Simulation summary

Formula  Symmetry  System  Theory  Remark  Energy of formation [eV per atom]
C$_{5}$H$_{7}$I$_{2}$N$_{5}$  Pnma, #62  -  r2SCAN+D3(BJ)  -  -0.21
Hf$_{4}$ZrRh  P4/mmm, #123  -  r2SCAN-L  -  -0.28
Pb7Se3Te4  R-3m  R-3m order with 14% unlike pairs  r2SCAN  -  -0.58
Au5NiAs  P4/mmm  -  r2SCAN  -  0.18
Sr$_{4}$Al$_{5}$Zn  Amm2, #38  -  PBEsol  doubtful: it relaxed to a cell whose proportions differ from the given one's by over 8%  -0.18
MgLaAgSi$_{2}$  I$\bar{4}$m2, #119  -  r2SCAN  -  -0.52
TiPd$_{4}$Ge$_{3}$  I4/mmm, #139  -  HSE06  -  -0.52
VMnFeGa  P4$_{2}$22, #93  -  PBEsol  -  -0.31